## ClF3 on an initially clean (110) surface of In0.5Ga0.5As, coverage 0.69 per nm², intact
RPBE-D3//r2SCAN+rVV10 results
remark: the same calculation in r2SCAN+rVV10 missed its lab check; partly dissociated, with a bond stretched by over 18%; the alloy is an ordered stand-in; at best metastable, as a reacted form is lower in r2SCAN+rVV10
electronic adsorption energy ΔE_ads, exothermic negative: -1.30 eV

## CH3 adsorbed on Al-terminated RuAl(100) precovered with 1.9 tmm per nm², 1.07 nm² cell, tmm: trimethylenemethane
rev-vdW-DF2 results
remark: this method missed its lab check on clean surfaces
adsorbate binding energy (negative = attractive): -2.40 eV
adsorption energy penalty vs. the clean surface (positive = weaker binding): -0.05 eV

## SiH2I2 on non-crystalline Al2O3 with 7.2 F per nm², coverage 0.90 per nm², intact
RPBE-D3//r2SCAN+rVV10 results
remark: not checked against measurements; one small patch, and a learned potential made the glass; the surface is metastable, as it has a lower form
electronic adsorption energy ΔE_ads, exothermic negative: -0.81 eV

## Ni(CO)4 adsorbed on Ni-terminated δ-Ni2Si(100) (axes b < a < c) precovered with 13.4 Si per nm², 1.05 nm² cell
RPBE//rev-vdW-DF2 results
remark: the same calculation in rev-vdW-DF2 missed its lab check on clean surfaces; the surface itself rearranges
adsorbate binding energy (negative = attractive): 0.22 eV

## GaMe3 adsorbed on GaAs(100)-(2×2), ending in As-S pairs, coverage 0.78 per nm², intact
HSE06-D3//r2SCAN+rVV10 results
remark: not checked against measurements; at best metastable, as a reacted form is lower in r2SCAN+rVV10
electronic adsorption energy ΔE_ads, exothermic negative: -0.97 eV

## SiH3CH3 adsorbed on Si-terminated CoSi2(111) precovered with 16.1 Si per nm², 1.12 nm² cell
rev-vdW-DF2 results
remark: this method missed its lab check on clean surfaces
adsorbate binding energy (negative = attractive): -0.26 eV
adsorption energy penalty vs. the clean surface (positive = weaker binding): 0.02 eV

## BCl3 on the fully Ge–Cl terminated Ge(111) surface, coverage 0.80 per nm², intact
RPBE-D3//r2SCAN+rVV10 results
remark: not checked against measurements
electronic adsorption energy ΔE_ads, exothermic negative: -0.23 eV

## CH3 coadsorbed with acac on Ru(0001) (acac preadsorbed at 2.5 nm⁻²), 1.59 nm² cell, acac: acetylacetonate
rev-vdW-DF2 results
remark: this method missed its lab check on clean surfaces
adsorbate binding energy (negative = attractive): -2.45 eV

## HCOOH adsorbed on the MeCp-precovered Rh(211) surface (1.7 MeCp/nm²), 1.78 nm² cell
r2SCAN+rVV10//rev-vdW-DF2 results
remark: the same calculation in rev-vdW-DF2 missed its lab check on clean surfaces; the layer has a lower arrangement that the search missed; the slab's lower magnetic state isn't used
adsorbate binding energy (negative = attractive): -1.20 eV

## acetylacetone (enol) adsorbed on 4H-SiC(000-1), with one H on each top C atom, coverage 1.02 per nm², intact
RPBE-D3//r2SCAN+rVV10 results
remark: not checked against measurements
electronic adsorption energy ΔE_ads, exothermic negative: -0.53 eV

## CH3CH(CH3)OH adsorbed on the MeCp-precovered Ir(111) surface (1.9 MeCp/nm²), 1.61 nm² cell
rev-vdW-DF2 results
remark: this method missed its lab check on clean surfaces
adsorbate binding energy (negative = attractive): -0.64 eV

## Hf(NEtMe)4 adsorbed on Si(100)-(2×1), with one F on each dimer atom, coverage 0.42 per nm², intact
ωB97M-V//r2SCAN+rVV10 results
remark: not checked against measurements; partly dissociated, with a bond stretched by over 18%; at best metastable, as a reacted form is lower in r2SCAN+rVV10
electronic adsorption energy ΔE_ads, exothermic negative: -1.39 eV

## HCHO adsorbed on CO-precovered Mo(110) with 12.5 CO per nm², 1.12 nm² cell
optB88-vdW//rev-vdW-DF2 results
remark: the same calculation in rev-vdW-DF2 missed its lab check on clean surfaces
adsorbate binding energy (negative = attractive): -0.81 eV
adsorption energy penalty vs. the clean surface (positive = weaker binding): 1.52 eV

## W(CH3)6 on Si-terminated tetragonal WSi2(112) with 4.8 CH3 nm⁻² preadsorbed, 1.24 nm² cell
rev-vdW-DF2 results
remark: this method missed its lab check on clean surfaces
adsorbate binding energy (negative = attractive): -0.35 eV
adsorption energy penalty vs. the clean surface (positive = weaker binding): 0.24 eV

## acetylacetone (enol) adsorbed on hydroxylated monoclinic ZrO2(001), with 7.5 bridging OH per nm², coverage 0.93 per nm², intact
rev-vdW-DF2//r2SCAN+rVV10 results
remark: not checked against measurements; at best metastable, as a reacted form is lower in r2SCAN+rVV10
electronic adsorption energy ΔE_ads, exothermic negative: -0.91 eV

## Al(CH3CH(CH2)CH3)2(acac) adsorbed on Al-terminated NiAl(100), acac: acetylacetonate
RPBE//rev-vdW-DF2 results
remark: the same calculation in rev-vdW-DF2 missed its lab check
adsorbate binding energy (negative = attractive): -1.01 eV
ΔE_form (ref. Al(s), CH4(g), H2O(g), H2(g)): 9.91 eV